Simulation summary

Ir(CH3NC(CH3)NCH2)(CO)2 adsorbed on Ir(111) precovered with 23.6 B per nm², 1.61 nm² surface supercell; RPBE//rev-vdW-DF2 (remark: the same calculation in rev-vdW-DF2 missed its lab check on clean surfaces; the surface itself rearranges; the search may have missed a lower arrangement of the layer); energy of formation from Ir(s), CH4(g), NH3(g), H2O(g) and H2(g) 7.17 eV; shift in adsorption energy vs. the clean surface (positive if weaker) -1.84 eV
CH3CO/Si-covered δ-Ni2Si(100) (b < a < c, Ni-terminated, 15.3 Si/nm²), 1.05 nm² surface supercell; rev-vdW-DF2 (remark: this method missed its lab check on clean surfaces; the surface itself rearranges); formation energy relative to CH4(g), H2O(g) and H2(g) 1.24 eV; shift in adsorption energy vs. the clean surface (positive if weaker) -0.40 eV